DFT results

[r2SCAN+rVV10] Bi1 In1 S3, Sn(In) defect in a sheet, 1 in 7 (remark: doubtful: it includes the strain energy of another functional's geometry): substitution energy = 1.1 eV
[vdW-DF2] ordered Hf0.5Ti0.5O2 in Pmn21, neutral V(Hf) defect, 24-atom cell, from the pure elements (remark: doubtful: the cell isn't fully relaxed): formation energy = 16.5 eV
[DFT-r2SCAN] Pt1 Ti2 V1 in Fm-3m, Zn(Pt) defect, 1 in 8: density of states within about 0.4 eV of the Fermi level = 0.765 states/eV per atom, spin polarisation near the Fermi level = -56.33 %, net spin moment of the cell = 9.912 μB, largest spin moment on one atom = 1.932 μB
[DFT (LDA)] (0001)-oriented O3 Y2 surface in R-3c, 10.1 Å film: ionization potential = 3.7 eV
[PBE+D3(BJ)] WMoSe4 in P-1, Bi substituting for Mo, 1 in 4: lattice constant a = 3.370 Å, lattice constant b = 5.865 Å, lattice constant c = 13.06 Å, mean distance from the doped site to its 6 nearest neighbours = 2.758 Å, change in volume per atom = 5.067 %
[PBE+D4] (110)-oriented chalcopyrite CuInSe2 surface, 4.2 Å film: electron affinity = 4.0 eV [experimental value: CuInSe2 (chalcopyrite, I-42d): electron affinity = 4.58 eV (300 K)]
[HSE06@PBE] WMoSeTe3 in P21/m, sheet, 1 layer (remark: doubtful): ionization potential = 4.8 eV
[HSE06@PBE] Bi2 S1 Se1 Te1 in R3m, 2D slab, 2 layers: calculated smallest direct gap = 1.293 eV
[WC] TiRuO4 in Cmmm, (100) surface, 6.4 Å film: work function = 5.7 eV
[DFT-PBEsol] Nb5Sb4 in I4/m: density of states within about 0.2 eV of the Fermi level = 0.461 states/eV per atom
[SevenNet-0 (machine-learned potential)] TiIn3O6 in R3: volume = 13 Å³/atom
[DFT-PBE] N3 Nb1 Ta5 in Cm, O(N) defect (site 2 of 2), 1 in 9: lattice constant a = 5.303 Å, lattice constant b = 9.215 Å, lattice constant c = 4.982 Å, mean distance from the doped site to its 6 nearest neighbours = 2.183 Å, change in volume per atom = 0.201 %
[DFT (LDA)] Co, (0001) film, about 10 Å thick, with Ni for the outermost Co: work function = 5.0 eV
[DFT-PBEsol] Hf1 S2, neutral V(Hf) defect in a sheet, 36-atom cell: work function = 6.6 eV
[DFT-PBEsol] high-temperature tetragonal NbPO5, Si(P) defect, 1 in 4: substitution energy = 1.0 eV
[DFT (LDA)] YTaO4 in P2/c, (010) surface, 5.4 Å film: electron affinity = 3.2 eV